Computed values

HSE06 gives SnK<sub>2</sub>Br<sub>4</sub> in #12 an atomic volume of 36.4 Å^3/atom. LDA predicts that the (11-20) surface of CuGaTe2 in P3m1 (4.2 Å film) has an IP of 5.34 eV. r2SCAN gives NiMgSi in #62 a unit cell dimension a of 6.356 Å, a lattice parameter b of 3.951 Å, a c-axis length of 6.720 Å, a mass density of 4.373 g/cm3, an average nearest-neighbor distance of 2.434 Å and a smallest interatomic separation of 2.304 Å. OFR2 predicts that the point defect Vac<sub>In</sub><sup>0</sup> in InNi<sub>5</sub>P in #123 (28-site supercell, all Δμ = 0 relative to the elemental phases) (remark: doubtful: it includes the strain energy of another functional's geometry) has a formation energy E<sub>f</sub> of 3.21 eV. r2SCAN gives the (001) surface of NiVO4 in C2/m (12.0 Å film) a net spin moment of 0.17 μB per atom. LDA predicts that the (10-11) surface of SrRu2O6 in P-31m (6.8 Å film) has an IP of 4.67 eV. PET-MAD-S 1.6 (machine-learned potential) predicts that Li<sub>2</sub>KAs in #59 has a ΔH<sub>f</sub> of -0.72 eV/atom. rev-vdW-DF2 gives a two-dimensional structure of PbAt<sub>2</sub> in #166 (1L) an energy of cleavage of 0.20 J m⁻². PBEsol predicts that the point defect P<sub>Te</sub> (3-fold site) in Sb<sub>4</sub>Te<sub>3</sub> in #166 (1 in every 12 substituted) has a substitutional energy of 0.53 eV. OFR2 predicts that NbMo3Cu2Al6 in P3m1 has a mean density of states in a window of roughly ±0.4 eV centred on E<sub>F</sub> of 0.439 states/eV per atom. HSE06 predicts that a neutral Ni-on-Ti antisite in orthorhombic TiNiSi in Pnma (24-atom cell) has a mean density of states in a window of roughly ±0.4 eV centred on E<sub>F</sub> of 0.382 states/eV per atom. r2SCAN gives the (001) face of Ag<sub>8</sub>Pt in #139 (film 4.0 angstroms in thickness) (remark: doubtful) a mean density of states in a window of roughly ±0.2 eV centred on E<sub>F</sub> of 0.275 states/eV per atom.